First-principles data

diamond cubic elemental silicon, H diffusing interstitially, path: the lowest for long-range travel, charge -1; r²SCAN (remark: this method missed its lab check); lowest principal value of the migration dipole tensor, P_saddle − ⟨P_ground⟩ with the ground state averaged over its orientations (positive when it dilates the lattice): -6.4 eV; intermediate principal value of the saddle-point elastic dipole tensor relative to the orientation-averaged ground state (positive = expansive): 2.3 eV; largest principal value of the saddle-point elastic dipole tensor relative to the orientationally averaged ground-state dipole tensor (positive for lattice expansion): 2.3 eV
reaction Ta((CH3)3CN)(N(CH3)2)2(NH3)* → Ta((CH3)3CN)(HN(CH3)2)(N(CH3)2)(NH2)* on N-terminated ε-TaN(10-11); harmonic transition-state theory on RPBE//rev-vdW-DF2; lg(k_fwd/s⁻¹) at 200 °C: 4.4; lg(k_fwd/s⁻¹) at 300 °C: 5.9; lg(k_fwd/s⁻¹) at 400 °C: 7.0; lg(k_rev/s⁻¹) at 300 °C: 5.7